CdI2-type hafnium disulphide; r2SCAN+rVV10; density 6.00 g/cm³; cohesive energy 6.09 eV/atom; vs expt.: density = 6.03 g/cm³ (hexagonal, theoretical density)
Sr21Gd2O24(010) in P2/m; r²SCAN; surface energy 0.67 J/m²